| Crystal | Symmetry | System | Theory | Remark | Result |
|---|---|---|---|---|---|
| monoclinic Mo2Ta2CN | #6 | - | DFT-r2SCAN | - | formation energy -0.50 eV per atom |
| tetragonal Li2RbOCl | #123 | - | DFT-HSE06 | - | calculated band gap 3.53 eV |
| MgPbSSe | P4/mmm | - | DFT-PBEsol | without LO-TO splitting | highest zone-center phonon frequency 192 cm⁻¹ |
| cubic VCsP2 | #227 | - | DFT-HSE06 | - | volume 31.9 Å³ per atom |
| trigonal InSbSSe2 | #156 | - | DFT (LDA) | - | hole mass (harmonic mean over directions) 0.473 m_e; shear modulus (Hill average) 17.62 GPa; Young's modulus (Hill average) 46.20 GPa; elastic constant C11 92.82 GPa; elastic constant C12 35.90 GPa |
| monoclinic TlSbF4 | #5 | (001) biaxial strain, ε = +2% | DFT-HSE06 | - | calculated band gap 5.44 eV |
| Ti3Au | P4/mmm | - | DFT-PBEsol | - | lowest optical phonon at the zone centre (negative if imaginary) 104.2 cm⁻¹ |
| rhombohedral AgLi | #166 | - | DFT-r2SCAN | - | formation energy -0.12 eV per atom |